DFT results

1. As<sub>2</sub>Ga<sub>3</sub>InN<sub>2</sub> (Pm, No. 6): PBEsol computed energy gap 0.00 eV